InGaZnO₄ in the amorphous state, O atom (bonded to 1 In and 2 Ga; 2.99 Å from the defect) at an O vacancy (charge +2; the missing O was bonded to 1 Ga and 3 Zn; nearest metals Zn at 2.1 Å, Zn at 2.6 Å, Zn at 2.7 Å, Ga at 2.9 Å and In at 3.5 Å) | r²SCAN (remark: not checked against measurements; a learned potential made the glass; without the cell's charged background, about 0.2 eV higher per unit of positive charge; with the core hole its sign may differ) | initial-state O 1s core-level binding energy shift relative to the O average in the defect-free film: -0.16 eV | initial-state ΔBE(O 1s) vs. the same atom without the defect: 0.13 eV